With RPBE//rev-vdW-DF2, we obtain for the reaction Ni(Me-amd)2(g) → Ni(s) + CH3NC(CH3)NCH2(g) + CH3CHNCH3(g) + HCN(g) + H2(g) (Me-amd: N,N'-dimethylacetamidinate) (remark: this method missed its lab check, putting depositions too far uphill) an electronic contribution to the reaction energy of 1.70 eV, a reaction free energy ΔG(T = 200 °C, pi = 1 bar for each gas) of -0.82 eV, a reaction free energy ΔG(T = 300 °C, pi = 1 bar for each gas) of -1.26 eV and a reaction free energy ΔG(T = 400 °C, pi = 1 bar for each gas) of -1.71 eV.
Calculations on the reaction Co(Me-amd)2(g) + 7 CH3CH2OH(g) → Co(s) + 7 CH3CHO(g) + 2 N2(g) + 8 CH4(g) (Me-amd: N,N'-dimethylacetamidinate) with optB88-vdW//rev-vdW-DF2 (remark: this method missed its lab check, putting depositions too far uphill) yield an electronic contribution to the reaction energy of -1.39 eV, a reaction free energy ΔG(T = 200 °C, pi = 1 bar for each gas) of -8.64 eV, a reaction free energy ΔG(T = 300 °C, pi = 1 bar for each gas) of -9.90 eV and a reaction free energy ΔG(T = 400 °C, pi = 1 bar for each gas) of -11.15 eV.
Calculations on the reaction Rh(acac)(cod)(g) + 67/4 O2(g) → Rh(s) + 13 CO2(g) + 19/2 H2O(g) (acac: acetylacetonate, cod: 1,5-cyclooctadiene) with optB88-vdW//rev-vdW-DF2 (remark: this method missed its lab check, putting depositions too far uphill) yield an electronic contribution to the reaction energy of -68.89 eV, a reaction free energy ΔG(T = 200 °C, pi = 1 bar for each gas) of -71.72 eV, a reaction free energy ΔG(T = 300 °C, pi = 1 bar for each gas) of -72.37 eV and a reaction free energy ΔG(T = 400 °C, pi = 1 bar for each gas) of -73.03 eV.
Calculations on the reaction W(CO)6(g) + 18/5 CH3CH(CH3)OH(g) → W(s) + 24/5 CH3C(CH3)O(g) + 12/5 CO2(g) with RPBE//rev-vdW-DF2 (remark: this method missed its lab check, putting depositions too far uphill) yield an electronic contribution to the reaction energy of -1.12 eV, a reaction free energy ΔG(T = 200 °C, pi = 1 bar for each gas) of -3.22 eV, a reaction free energy ΔG(T = 300 °C, pi = 1 bar for each gas) of -3.61 eV and a reaction free energy ΔG(T = 400 °C, pi = 1 bar for each gas) of -4.00 eV.
Calculations on the reaction Ni(tmeda)Cl2(g) + 5 SiH2Cl2(g) → NiSi(s) + tmeda(g) + 4 SiHCl3(g) + 3 H2(g) (tmeda: tetramethylethylenediamine) with rev-vdW-DF2 (remark: this method missed its lab check, putting depositions too far uphill) yield an electronic contribution to the reaction energy of -2.29 eV, a reaction free energy ΔG(T = 200 °C, pi = 1 bar for each gas) of -3.52 eV, a reaction free energy ΔG(T = 300 °C, pi = 1 bar for each gas) of -3.73 eV and a reaction free energy ΔG(T = 400 °C, pi = 1 bar for each gas) of -3.95 eV.
Calculations on the reaction 5 Ti(CH3)Cl3(g) + 21/2 SiH3CH3(g) → Ti5Si3(s) + 15/2 SiH2Cl2(g) + 1/2 H2(g) + 31/2 CH4(g) with optB88-vdW//rev-vdW-DF2 (remark: this method missed its lab check, putting depositions too far uphill) yield an electronic contribution to the reaction energy of -5.30 eV, a reaction free energy ΔG(T = 200 °C, pi = 1 bar for each gas) of -7.62 eV, a reaction free energy ΔG(T = 300 °C, pi = 1 bar for each gas) of -8.28 eV and a reaction free energy ΔG(T = 400 °C, pi = 1 bar for each gas) of -8.92 eV.
Calculations on the reaction Ru(dmpd)2(g) + 7/9 O3(g) → Ru(s) + 11/6 Hdmpd(g) + 7/6 CO2(g) (Hdmpd: 2,4-dimethyl-1,3-pentadiene, dmpd: 2,4-dimethylpentadienyl) with r²SCAN+rVV10//rev-vdW-DF2 (remark: this method missed its lab check, putting depositions too far uphill) yield an electronic contribution to the reaction energy of -6.89 eV, a reaction free energy ΔG(T = 200 °C, pi = 1 bar for each gas) of -8.14 eV, a reaction free energy ΔG(T = 300 °C, pi = 1 bar for each gas) of -8.41 eV and a reaction free energy ΔG(T = 400 °C, pi = 1 bar for each gas) of -8.67 eV.
With r²SCAN+rVV10//rev-vdW-DF2, we obtain for the reaction 2 ZrCp2Cl2(g) + 6 H2(g) + 2 SiH4(g) → ZrSi2(s) + ZrCl4(g) + 10 C2H4(g) (remark: this method missed its lab check, putting depositions too far uphill) an electronic contribution to the reaction energy of 2.68 eV, a reaction free energy ΔG(T = 200 °C, pi = 1 bar for each gas) of 1.70 eV, a reaction free energy ΔG(T = 300 °C, pi = 1 bar for each gas) of 1.26 eV and a reaction free energy ΔG(T = 400 °C, pi = 1 bar for each gas) of 0.85 eV.